| formula | method | conduction-band effective mass [mₑ] |
|---|---|---|
| cubic Cs$_{2}$CuSbCl$_{6}$ | r²SCAN+rVV10 | 0.38 |